Computed values

At the LAK level, Cs5AuO2Se (P4/mmm, No. 123) shows a median photon energy hν for optical transitions of 6.222 eV.